DFT results

bixbyite In2O3 (space group Ia-3), Be on In's site, charge +1, spin 1, on the In site with 6 O at a mean 2.19 Å, about C1 symmetry, nucleus: In with 6 O at 2.14 to 2.32 Å, 2.14 Å from the atom with the most spin by DD-PBE0 on HSE06 geometries (remark: a lower, rearranged state exists) → atomic spin population (Voronoi partitioning) -0.009 electrons